Neutral antisite N on the C sublattice in C$_2$N$_5$Zr$_7$ (C2/m) (42-atom host supercell, chemical potentials taken from the elemental phases) was studied in HSE06 (remark: doubtful: it includes the strain energy of another functional's geometry), where its formation energy equals -1.66 eV.
Within LDA, a substitutional Ag impurity at the Zn site in Rh$_2$Sn$_4$Zn (R$\bar{3}$m) (1-in-4 replacement) (remark: doubtful: it includes the strain energy of another functional's geometry) is found to have a ΔE$_{sub}$ of 0.10 eV.
A neutral B interstitial in AlB7P6As2 (P3m1) (48-atom cell) was studied in r²SCAN, where its largest displacement of a host atom equals 0.176 Å.
Within HSE06, the (010) surface of GaAl4AsSb4 (Imm2) (10.7 Å film) is found to have a specific surface energy of 0.66 J/m^2.
Within r²SCAN, GeSn (C2/m) is found to have a V/N of 23.2 Å3/atom.
Within MACE-MPA-0 (machine-learned potential), Hf4NbZn5 (P4/mmm) is found to have an E$_f$ of -0.14 eV atom⁻¹.
Within r²SCAN, a neutral missing Mg atom (6-fold site) in CuMg$_2$O$_6$Te (P1) (30-atom host supercell, chemical potentials taken from the elemental phases) is found to have a formation energy of 8.44 eV.
Within r²SCAN, the (110) surface of TiVCrMn (P4mm) (4.1 Å film) is found to have a calculated electronic band gap of 0.00 eV.
Within PBEsol, a (1 0 0)-oriented Ag$_3$Mg$_4$ surface (I4/mmm) (6.6 Å slab) is found to have a vacuum work function of 3.44 eV.
Within HSE06, a substitutional Br impurity at the O site (site 2 of 2) in Ca$_3$O$_6$W (R$\bar{3}$) (1-in-24 replacement) is found to have a ΔE$_{sub}$ of 3.58 eV.
Se$_2$SnTe$_2$Ti (P2/m) was studied in PBEsol+DMFT, where its maximum long-time d-shell magnetic moment in the paramagnetic phase equals 0.081 μB and its highest instantaneous on-site magnetic moment of the d electrons equals 1.476 μB.
Ca$_6$GeN$_6$Si (R3) was studied in vdW-DF3-opt2, where its E$_f$ equals -1.16 eV atom⁻¹.
SnPbSb2O4Cl2 (Amm2) was studied in PBEsol, where its ε$_∞$ (isotropic average) equals 6.256 and its static refractive index n(0) averaged over directions equals 2.501.
A substitutional W impurity at the Zn site in spinel Ga$_2$O$_4$Zn (Fd$\bar{3}$m) (1-in-4 replacement) was studied in BEEF-vdW (remark: doubtful: it includes the strain energy of another functional's geometry), where its ΔE$_{sub}$ equals 5.52 eV.
Sc3InAl4N8 (Pm) was studied in HSE06, where its calculated maximum gap around the Fermi energy equals 3.938 eV and its calculated highest occupied to lowest unoccupied eigenvalue gap equals 3.938 eV.
A substitutional Rh impurity at the Ir site in Al$_4$EuIrSi$_2$ (P4/mmm) (1-in-4 replacement) was studied in HSE06 (remark: doubtful: it includes the strain energy of another functional's geometry), where its ΔE$_{sub}$ equals 0.06 eV.
A substitutional W impurity at the Co site in B20 CoSi (1-in-16 replacement) was studied in r2SCAN+rVV10, where its ΔE$_{sub}$ equals 2.48 eV.
Al$_4$CuRu (P4/nbm) was studied in PBEsol, where its E$_f$ equals -0.29 eV atom⁻¹.
Within PBEsol, Ti4Ru2Fe4Ir2ZnGa3 (Fmm2) is found to have a DOS near E$_F$ (about ±0.4 eV) of 0.822 states/eV per atom, a DOS spin polarization near E$_F$ of -42.86 %, a highest spin magnetic moment among all atomic sites of 0.811 μB and a ΔE$_{mix}$ vs. P$\bar{4}$m2 Ti$_2$RuFe$_2$IrGa$_2$ and P$\bar{4}$m2 Ti$_2$RuFe$_2$IrZn$_2$ of 4.499 meV/atom.
Se substituting for S (site 4 of 5) in Hf2TaS5Te (P3m1) (1 in 20) was studied in rev-vdW-DF2 (remark: doubtful: it includes the strain energy of another functional's geometry), where its ΔE$_{sub}$ equals 0.64 eV.
Within HSEsol, the (11-20) surface of Co3PtNi2 (P3m1) (7.7 Å film) is found to have a calculated electronic band gap of 0.00 eV.
A substitutional Si impurity at the P site (site 5 of 5) in Al$_6$P$_5$Sb (P3m1) (1-in-15 replacement) was studied in r²SCAN, where its length of lattice vector a equals 3.933 Å, its unit-cell edge length c equals 19.60 Å, its doped-site bond distance d$_{avg}$, averaged over the 4 nearest neighbours equals 2.394 Å and its change in average atomic volume equals 0.278 %.
A neutral In vacancy in B2 YIn (Pm-3m) (32-atom cell) was studied in LDA, where its DOS near E$_F$ (about ±0.4 eV) equals 0.660 states/eV per atom.
Within HSE06, Al$_4$C$_4$Ta$_7$Zr (Cm) is found to have a calculated electronic band gap of 0.00 eV.
Fe$_3$Mn$_2$Ni$_3$Pt$_2$ (P4mm) was studied in r2SCAN+rVV10 (remark: not the ground state), where its magnetic moment per atom equals 2.03 μB/atom.
A freestanding sheet of PbSe$_2$Sn (R3m) (1-layer-thick film) was studied in r2SCAN+rVV10 (remark: doubtful), where its ionization potential equals 5.94 eV.
Mo$_2$S$_5$Se$_5$W$_3$ (Cm) was studied in r2SCAN+D3(BJ), where its calculated E$_g$^dir equals 1.609 eV.
Within PET-OMAD-S (machine-learned potential), CdMgS$_3$Zn (P6$_3$mc) (remark: without LO-TO splitting) is found to have a highest-frequency Γ mode without LO–TO splitting of 393 1/cm.
Within LDA, As$_2$Ca (Pnma) (remark: doubtful: it includes the strain energy of another functional's geometry) is found to have an E$_f$ of -0.78 eV atom⁻¹.
Within r²SCAN, a slab model of the (100) surface of CdCoOS (film thickness ~11 Å, plane indexed on the ordered lattice, Ca replacing the outermost Cd atoms) (remark: doubtful: the cells may differ in a second way, such as a distortion that only some of them made, so their differences needn't come from the stated change) is found to have a DOS near E$_F$ (about ±0.2 eV) of 0.113 states/eV per atom, a DOS spin polarization near E$_F$ of -66.70 % and a highest spin magnetic moment among all atomic sites of 2.453 μB.
Within r²SCAN, a substitutional N impurity at the O site (site 2 of 6) in MgO$_5$ScTa (Amm2) (1-in-30 replacement) is found to have a net magnetic moment of the simulation cell (spin only) of 1 μB and a highest spin magnetic moment among all atomic sites of 0.625 μB.
Within HSE06+D3(BJ), a freestanding sheet of PdPt$_2$Se$_6$ (P$\bar{3}$1m) (2-layer-thick film) is found to have a calculated E$_g$^dir of 0.658 eV.